Relaxed structures from a DFT study of an O vacancy near the interface of amorphous Y2O3 on amorphous SiO2

They can include metastable forms and reference structures, such as a clean host or a free molecule. Learned potentials proposed many of the starting structures, and made any amorphous part.

A periodic cell (O129Si35Y40, charge +1, net moment 1 μB), relaxed in HSE06:
204
Lattice="11 0 0 0 11 0 0 0 24.2653" pbc="T T T"
Y 1.181 0.978 0.017
Si 1.206 5.871 0.178
Y 9.014 6.687 0.397
O 10.368 2.295 0.544
O 10.734 5.293 0.546
Y 7.272 9.65 0.484
Si 4.244 0.901 0.638
O 6.926 7.548 0.621
O 1.275 7.42 0.682
O 8.693 0.268 1.027
O 5.644 0.27 1.07
O 2.34 5.154 1.083
O 5.501 4.583 1.216
Y 5.108 6.686 1.155
O 9.117 8.573 1.441
O 7.918 3.069 1.689
O 3.809 8.377 1.719
O 3.264 1.592 1.759
O 0.757 0.108 1.915
Y 3.735 3.748 2.093
Y 10.037 3.967 2.264
O 8.587 5.83 2.308
Y 7.111 1.099 2.642
O 6.828 9.652 2.624
Y 2.063 7.079 2.816
Y 10.112 10.001 2.757
O 5.541 2.691 3.102
Y 7.63 7.729 3.123
Y 6.911 4.439 3.19
O 5.87 6.459 3.275
Y 1.836 1.101 3.469
O 0.439 2.867 3.565
Y 4.771 9.448 3.637
O 3.304 5.213 3.655
O 0.713 8.647 3.714
O 0.509 5.77 3.808
O 8.852 0.536 3.955
O 8.783 3.849 4.356
O 9.017 8.779 4.426
O 3.277 10.767 4.43
O 6.029 0.378 4.478
O 3.35 7.942 4.481
O 2.935 2.564 4.874
Y 1.666 4.371 5.024
Y 10.431 7.234 4.954
Y 9.945 2.076 5.102
Y 5.069 2.209 5.165
Y 4.567 6.213 5.154
O 6.282 8.4 5.232
O 0.635 0.392 5.313
O 6 4.33 5.374
Y 1.93 9.387 5.41
Y 7.573 10.248 5.355
O 9.12 6.329 6.403
O 0.477 3.046 6.531
Y 7.945 4.496 6.486
O 2.954 5.485 6.519
O 8.271 2.216 6.605
O 0.674 7.898 6.622
Y 2.112 1.476 6.733
O 4.318 1.549 7.174
Y 6.377 7.998 7.447
O 4.194 8.214 7.418
O 6.652 10.469 7.428
O 2.167 10.414 7.507
Y 2.347 7.052 7.941
O 6.649 5.884 7.959
Y 9.992 6.776 8.344
Y 0.061 10.027 8.314
Y 7.663 1.215 8.373
O 9.019 8.93 8.386
Y 4.349 10.319 8.36
Y 10.907 3.292 8.607
O 9.074 4.535 8.576
O 0.839 5.377 8.714
Y 4.279 2.932 8.828
O 9.905 1.174 8.91
O 2.117 2.242 8.918
O 0.61 8.169 9.173
O 6.508 2.929 9.402
O 5.927 8.758 9.505
Y 7.29 4.994 9.801
O 4.593 1.122 9.9
O 8.665 6.904 10.344
O 2.804 7.018 10.287
Y 7.89 9.123 10.27
O 3.263 9.744 10.29
O 0.712 10.686 10.335
O 7.755 0.288 10.459
O 3.615 4.156 10.66
Y 1.649 5.238 10.672
Y 2.552 0.826 10.785
O 0.173 3.433 10.918
Y 1.377 8.659 11.047
Y 9.905 0.817 11.068
O 5.552 5.929 11.094
Y 4.642 8.035 11.061
Y 6.172 1.651 11.406
O 0.049 6.564 11.511
O 9.742 9.556 11.622
Si 9.463 6.441 11.691
Si 4.672 4.744 11.778
O 8.817 4.946 11.874
O 8.293 2.359 12.019
O 5.598 3.548 12.255
O 0.995 1.536 12.39
O 6.477 8.967 12.423
O 4.177 0.762 12.547
Si 0.527 3.054 12.464
O 3.246 8.595 12.775
Si 8.758 3.629 12.869
O 1.583 4.233 12.936
O 3.74 5.491 12.976
O 9.026 7.389 12.956
Si 9.595 8.91 13.082
O 10.243 3.287 13.415
O 0.11 8.836 13.677
Si 6.95 9.553 13.841
Si 2.407 5.295 13.87
O 8.561 9.839 13.906
Si 4.535 0.2 13.963
O 7.868 4.079 14.11
O 1.555 6.678 14.065
O 6.139 10.991 14.088
Si 3.55 8.724 14.313
Si 0.964 8.014 14.789
O 4.437 7.605 15.036
O 3.758 0.787 15.213
O 6.698 8.705 15.195
O 2.221 8.965 15.184
O 6.615 6.106 15.279
O 2.605 4.744 15.36
Si 7.295 4.666 15.474
Si 5.894 7.439 15.77
O 6.141 3.664 15.958
O 0.025 4.198 15.989
O 0.104 7.784 16.101
O 1.893 2.433 16.202
Si 1.589 4.002 16.379
Si 3.138 1.491 16.541
O 8.507 4.769 16.552
O 9.332 2.283 16.869
Si 9.765 3.836 16.953
O 4.31 2.373 17.18
O 6.855 1.495 17.291
Si 5.854 2.782 17.264
O 5.715 7.453 17.384
O 2.569 0.386 17.554
Si 10.716 7.941 17.661
O 9.184 8.433 17.719
Si 8.367 1.5 17.91
O 1.76 4.603 17.875
O 4.234 9.482 17.946
O 6.87 9.636 18.085
O 8.993 0.042 18.155
O 10.937 6.517 18.32
Si 5.582 8.726 18.395
O 10.266 4.084 18.478
O 0.605 8.984 18.512
Si 8.406 9.593 18.524
O 6.16 3.668 18.584
Si 3.406 10.643 18.708
Si 0.489 5.089 18.79
O 4.428 0.724 19.328
O 8.27 2.294 19.32
Si 7.052 3.209 19.867
O 2.504 10.01 19.878
O 5.553 8.518 19.996
Si 1.124 9.187 20.037
O 8.508 9.279 20.109
O 0.89 5.182 20.331
O 7.606 4.47 20.681
Si 4.948 1.183 20.784
O 6.092 2.317 20.799
O 1.286 7.773 20.815
O 0.076 10.085 20.883
O 3.253 6.061 21.052
Si 1.666 6.251 21.268
O 8.338 6.916 21.326
O 5.607 10.87 21.41
Si 8.297 8.515 21.492
Si 5.456 9.256 21.466
O 3.694 1.816 21.564
Si 7.368 5.667 21.738
O 5.826 6.146 21.663
Si 4.339 5.818 22.229
O 6.913 8.941 22.238
O 4.212 8.846 22.292
O 4.391 4.205 22.535
Si 10.679 10.041 22.459
O 9.444 8.935 22.587
Si 3.619 2.807 22.844
O 1.276 5.96 22.794
O 10.167 0.469 23.048
O 7.76 5.218 23.233
O 7.989 1.879 23.34
O 0.977 9.792 23.326
O 2.198 2.777 23.498
O 3.968 6.616 23.555
O 4.721 2.205 23.959
Y 2.845 8.749 23.959
Y 6.778 3.421 24.112
O 3.259 10.933 24.117
Si 9.227 1.353 24.173

A periodic cell (O129Si35Y40, charge +1, net moment 1 μB), relaxed in HSE06:
204
Lattice="11 0 0 0 11 0 0 0 24.2653" pbc="T T T"
Y 1.184 0.972 0.012
Si 1.208 5.923 0.182
Y 9.019 6.693 0.381
O 10.373 2.299 0.549
O 10.749 5.308 0.535
Y 7.272 9.653 0.481
Si 4.248 0.894 0.628
O 6.92 7.559 0.631
O 1.261 7.459 0.723
O 8.689 0.273 1.022
O 5.636 0.25 1.087
O 2.355 5.198 1.069
Y 5.097 6.679 1.133
O 5.497 4.575 1.201
O 9.115 8.578 1.423
O 3.269 1.592 1.747
O 7.921 3.068 1.685
O 3.815 8.38 1.7
O 0.756 0.093 1.91
Y 3.733 3.752 2.076
Y 10.041 3.966 2.255
O 8.589 5.82 2.288
Y 7.116 1.096 2.645
O 6.847 9.655 2.648
Y 2.052 7.068 2.822
Y 10.113 9.982 2.758
O 5.546 2.697 3.098
Y 7.626 7.707 3.1
Y 6.918 4.438 3.187
O 5.86 6.448 3.25
Y 1.842 1.093 3.454
O 0.445 2.86 3.555
O 3.302 5.204 3.648
Y 4.755 9.44 3.59
O 0.693 8.621 3.736
O 0.501 5.767 3.838
O 8.854 0.513 3.958
O 8.795 3.851 4.363
O 9.013 8.739 4.419
O 3.268 10.742 4.406
O 6.014 0.375 4.481
O 3.35 7.941 4.463
O 2.949 2.547 4.867
Y 1.68 4.357 5.02
Y 10.421 7.217 5.002
Y 9.957 2.058 5.093
Y 4.572 6.234 5.146
Y 5.087 2.228 5.159
O 6.283 8.319 5.245
O 0.649 0.378 5.304
Y 7.539 10.182 5.318
O 6.021 4.349 5.38
Y 1.927 9.366 5.397
O 0.5 3.028 6.528
Y 7.957 4.464 6.515
O 2.951 5.479 6.508
O 9.08 6.348 6.481
O 8.272 2.189 6.583
Y 2.136 1.453 6.712
O 0.68 7.894 6.668
O 4.346 1.54 7.155
O 4.264 8.111 7.418
O 6.694 10.373 7.425
Y 6.445 7.856 7.485
O 2.225 10.375 7.479
Y 2.404 6.994 7.997
O 6.649 5.735 8.091
Y 7.766 1.114 8.32
Y 0.133 9.925 8.315
Y 4.392 10.251 8.269
Y 10.049 6.707 8.405
O 9.098 8.872 8.455
Y 10.995 3.248 8.628
O 9.15 4.451 8.584
Y 4.343 2.842 8.849
O 0.931 5.311 8.815
O 9.988 1.116 8.894
O 2.165 2.215 8.891
O 0.697 8.085 9.219
O 6.563 2.744 9.4
O 6 8.599 9.54
O 4.649 0.962 9.797
Y 7.392 4.787 9.89
O 3.282 9.654 10.223
O 2.94 6.866 10.333
Y 7.946 9.027 10.306
O 0.752 10.616 10.344
O 7.853 0.207 10.429
O 8.705 6.825 10.353
Y 2.588 0.804 10.763
Y 1.731 5.152 10.788
O 0.18 3.393 10.959
O 3.56 3.613 10.997
Y 10.006 0.759 11.057
Y 4.569 8.191 11.115
Y 1.358 8.605 11.134
Y 6.252 1.361 11.271
O 5.799 4.909 11.491
O 0.09 6.556 11.548
Si 9.5 6.441 11.731
O 9.793 9.548 11.676
O 8.078 2.493 11.926
O 8.915 4.942 11.952
Si 4.571 4.163 12.172
O 6.343 9.26 12.345
O 4.071 0.651 12.397
O 0.963 1.466 12.379
Si 0.466 2.974 12.513
O 3.092 8.538 12.773
Si 8.675 3.616 12.891
O 8.943 7.433 12.912
O 5.092 2.843 13.09
O 1.443 4.169 13.085
O 3.677 5.244 13.083
Si 9.503 8.951 13.147
O 10.111 3.059 13.4
Si 4.702 1.308 13.688
O 6.165 0.477 13.835
O 10.963 8.809 13.841
Si 6.765 9.902 13.768
O 8.423 9.939 13.842
Si 2.314 5.247 13.973
O 7.802 4.125 14.128
O 1.46 6.625 14.058
Si 3.532 8.807 14.302
Si 0.924 7.961 14.846
O 4.385 7.529 14.919
O 3.813 1.358 15.012
O 6.774 6.383 15.143
O 6.418 9.041 15.103
O 2.175 8.898 15.207
Si 7.289 4.886 15.448
O 2.575 4.8 15.479
Si 5.843 7.61 15.634
O 6.064 4.013 16.017
O 10.986 4.308 16.007
O 0.12 7.625 16.182
O 1.818 2.551 16.399
Si 3.186 1.714 16.467
Si 1.522 4.122 16.499
O 8.498 4.924 16.53
O 9.28 2.401 16.828
Si 9.713 3.947 16.948
O 6.797 1.721 17.21
O 4.277 2.618 17.222
O 2.752 0.409 17.291
Si 5.82 3.033 17.269
O 5.746 7.545 17.263
O 9.139 8.573 17.608
Si 10.634 7.977 17.676
Si 8.299 1.615 17.85
O 1.64 4.82 17.954
O 4.196 9.455 17.967
O 8.907 0.149 18.085
O 6.813 9.734 18.085
Si 5.574 8.742 18.352
O 10.186 4.15 18.492
O 10.682 6.622 18.506
O 0.557 9.028 18.477
Si 8.361 9.69 18.473
O 6.165 3.833 18.631
Si 3.411 10.716 18.581
Si 0.343 5.208 18.873
O 4.399 0.812 19.236
O 8.228 2.349 19.291
O 2.43 10.183 19.744
Si 7.037 3.264 19.879
O 5.58 8.469 19.951
Si 1.123 9.267 19.977
O 8.509 9.315 20.05
O 0.783 5.272 20.407
Si 4.922 1.204 20.709
O 7.635 4.466 20.747
O 6.061 2.345 20.766
O 1.373 7.861 20.758
O 0.072 10.125 20.863
O 3.228 6.032 21.042
Si 1.658 6.332 21.263
O 8.32 6.952 21.305
O 5.582 10.865 21.277
Si 8.284 8.557 21.441
Si 5.444 9.254 21.397
O 3.685 1.81 21.543
O 5.815 6.144 21.642
Si 7.365 5.702 21.744
Si 4.33 5.811 22.207
O 4.194 8.866 22.232
O 6.899 8.978 22.194
Si 10.677 10.061 22.435
O 4.396 4.201 22.536
O 9.428 8.97 22.545
Si 3.631 2.794 22.83
O 1.28 6.109 22.807
O 10.175 0.485 23.048
O 7.748 5.27 23.249
O 7.995 1.89 23.336
O 0.972 9.794 23.304
O 2.219 2.77 23.506
O 3.974 6.631 23.525
O 4.741 2.182 23.938
Y 2.842 8.748 23.924
Y 6.785 3.435 24.096
O 3.26 10.924 24.112
Si 9.231 1.36 24.173

A periodic cell (O129Si35Y40), relaxed in HSE06:
204
Lattice="11 0 0 0 11 0 0 0 24.2653" pbc="T T T"
Y 1.208 0.967 0.032
Si 1.222 5.869 0.173
Y 9.028 6.688 0.438
O 10.751 5.292 0.548
Y 7.294 9.649 0.486
Si 4.271 0.905 0.627
O 10.401 2.29 0.57
O 6.946 7.546 0.619
O 1.296 7.415 0.684
O 5.686 0.299 1.043
O 8.71 0.271 1.026
O 2.356 5.14 1.071
O 5.518 4.58 1.232
Y 5.134 6.686 1.171
O 9.13 8.58 1.464
O 7.936 3.075 1.7
O 3.825 8.367 1.72
O 3.285 1.583 1.753
O 0.789 0.085 1.924
Y 3.755 3.74 2.107
Y 10.07 3.976 2.302
O 8.611 5.845 2.357
O 6.815 9.647 2.603
Y 7.127 1.092 2.655
Y 2.079 7.059 2.82
Y 10.141 9.994 2.786
O 5.554 2.681 3.122
Y 6.929 4.432 3.215
Y 7.632 7.749 3.164
O 5.884 6.454 3.296
Y 1.865 1.083 3.483
O 0.463 2.846 3.574
O 3.311 5.195 3.663
O 0.723 8.611 3.713
Y 4.793 9.434 3.674
O 0.512 5.727 3.787
O 8.867 0.52 3.949
O 8.797 3.812 4.364
O 6.053 0.367 4.492
O 3.361 7.918 4.478
O 9.033 8.784 4.458
O 3.291 10.743 4.454
O 2.953 2.546 4.888
Y 10.432 7.194 4.945
Y 1.672 4.343 5.041
Y 9.962 2.044 5.112
Y 5.084 2.19 5.196
Y 4.566 6.192 5.179
O 6.312 8.426 5.223
O 0.643 0.362 5.284
O 6.01 4.31 5.384
Y 1.932 9.352 5.426
Y 7.606 10.28 5.412
O 9.148 6.255 6.384
O 0.483 3.005 6.544
Y 7.95 4.444 6.522
O 2.959 5.456 6.516
O 8.268 2.111 6.587
O 0.684 7.834 6.601
Y 2.119 1.436 6.756
O 4.31 1.501 7.19
Y 6.38 7.997 7.445
O 4.187 8.186 7.377
O 2.136 10.371 7.507
O 6.641 10.451 7.459
O 6.692 5.898 7.935
Y 2.342 7.019 7.953
Y 9.989 6.736 8.341
Y 7.637 1.21 8.426
O 9.004 8.891 8.366
Y 0.053 9.999 8.369
Y 4.342 10.277 8.39
Y 10.916 3.246 8.636
O 9.084 4.489 8.575
O 0.843 5.333 8.711
O 2.109 2.171 8.936
Y 4.3 2.867 8.875
O 9.891 1.144 8.961
O 6.509 2.97 9.233
O 0.603 8.129 9.173
O 5.89 8.719 9.497
Y 7.272 4.96 9.79
O 4.639 1.077 9.96
O 2.803 6.971 10.248
O 8.65 6.871 10.329
Y 7.857 9.086 10.264
O 3.254 9.711 10.273
O 0.713 10.641 10.383
O 7.72 0.248 10.499
O 3.591 4.111 10.654
Y 1.643 5.207 10.68
Y 2.56 0.778 10.848
O 0.162 3.436 10.931
Y 9.89 0.763 11.116
O 5.538 5.877 11.074
Y 4.615 7.98 11.085
Y 1.381 8.607 11.083
O 0.024 6.512 11.494
Y 6.118 1.473 11.618
O 9.722 9.486 11.582
Si 9.439 6.397 11.677
Si 4.663 4.688 11.76
O 8.769 4.906 11.85
O 8.269 2.304 12.066
O 5.603 3.482 12.188
O 0.905 1.512 12.4
O 6.495 8.921 12.374
Si 0.493 3.048 12.481
O 4.077 0.728 12.589
O 3.152 8.473 12.714
Si 8.715 3.607 12.874
O 9.012 7.338 12.948
O 1.589 4.184 12.956
O 3.744 5.432 12.961
Si 9.589 8.857 13.053
O 10.21 3.323 13.425
O 0.113 8.79 13.62
Si 6.943 9.59 13.771
O 6.166 0.058 13.863
Si 2.412 5.277 13.869
O 8.568 9.819 13.856
Si 4.478 0.047 13.985
O 7.812 4.078 14.102
O 1.508 6.618 14.052
Si 3.6 8.869 14.208
Si 1.007 8.007 14.744
O 4.429 7.638 14.925
O 2.237 8.968 15.11
O 3.954 0.928 15.237
O 6.66 6.195 15.224
O 6.653 8.807 15.16
O 2.64 4.757 15.367
Si 7.295 4.741 15.459
Si 5.854 7.505 15.685
O 6.13 3.79 16.015
O 0.056 4.204 15.983
O 0.13 7.823 16.067
O 1.933 2.445 16.184
Si 1.621 4.006 16.375
Si 3.221 1.548 16.52
O 8.54 4.823 16.504
O 9.334 2.325 16.871
Si 9.778 3.877 16.931
O 6.851 1.576 17.295
O 4.304 2.484 17.259
Si 5.854 2.873 17.297
O 5.701 7.484 17.314
O 2.63 0.429 17.52
Si 10.751 7.981 17.622
O 9.215 8.466 17.697
Si 8.365 1.539 17.905
O 1.774 4.606 17.877
O 4.238 9.489 17.947
O 8.976 0.071 18.139
O 6.88 9.638 18.072
O 10.986 6.562 18.295
Si 5.588 8.725 18.36
O 10.26 4.144 18.462
O 0.624 9.023 18.497
Si 8.417 9.609 18.503
O 6.198 3.727 18.634
Si 3.43 10.674 18.684
Si 0.505 5.124 18.771
O 4.469 0.734 19.316
O 8.295 2.308 19.331
Si 7.085 3.219 19.896
O 2.513 10.062 19.86
O 5.571 8.505 19.968
Si 1.145 9.22 20.019
O 8.526 9.279 20.09
O 0.9 5.219 20.317
O 7.649 4.457 20.738
Si 4.974 1.181 20.777
O 6.123 2.311 20.813
O 1.316 7.805 20.8
O 0.095 10.105 20.88
O 3.27 6.083 21.055
Si 1.681 6.279 21.258
O 8.362 6.919 21.335
Si 5.467 9.242 21.44
O 5.618 10.858 21.401
Si 8.314 8.522 21.479
O 3.718 1.814 21.554
O 5.848 6.141 21.67
Si 7.393 5.674 21.766
Si 4.355 5.826 22.23
O 6.924 8.934 22.218
O 4.222 8.831 22.267
O 4.386 4.211 22.523
Si 10.702 10.051 22.456
O 9.456 8.957 22.576
Si 3.629 2.807 22.832
O 1.29 5.982 22.787
O 10.199 0.478 23.059
O 8.034 1.905 23.342
O 7.774 5.236 23.266
O 0.998 9.787 23.323
O 2.205 2.761 23.479
O 3.996 6.617 23.564
O 4.732 2.217 23.952
Y 2.87 8.74 23.957
Y 6.802 3.42 24.129
O 3.292 10.925 24.112
Si 9.258 1.361 24.186
